Computed values

H-covered InN(0001)-2×2 with N adatoms, reaction H* + H* → H2(g) (recombinative desorption) at an adatom and the nearest rest atom (N-H and In-H), 1.30 nm² cell / r2SCAN+rVV10 / E<sub>ZPE</sub>(TS) − E<sub>ZPE</sub>(initial state) -0.16 eV
RhAl (space group Pm-3m), mode I cleavage on (111), cleavage between adjacent Al and Rh planes spaced 0.86 Å apart / r2SCAN+rVV10 on r2SCAN geometries (remark: not checked against measurements) / ideal work of separation to form two surfaces relaxed with (1×1) periodicity 5.47 J m-2 / sum of the unrelaxed surface energies of the two cleavage faces (γ<sub>1</sub> + γ<sub>2</sub>) 5.83 J m-2 / rigid-block cohesive strength estimated at the separation of maximum traction in r2SCAN 32.1 GPa
one B atom on free-standing monolayer h-BN with a single B vacancy / RPBE-D3(0) on r2SCAN+rVV10 geometries (remark: barely checked against measurements) / adsorption energy at the most favorable site (isolated-atom reference, positive if exothermic) 15.66 eV / energy relative to an adatom on the pristine sheet (at its deepest site) -15.09 eV
magnesium at the Σ5 (210)[001] symmetric tilt grain boundary in fcc rhodium, solute replacing Rh at 2.8 Å from the GB plane, coverage of 1 atom per 0.81 nm² / DFT-r2SCAN (remark: this method missed its lab check) / impurity segregation energy with respect to the substitutional position in bulk Rh (negative = attractive) -0.09 eV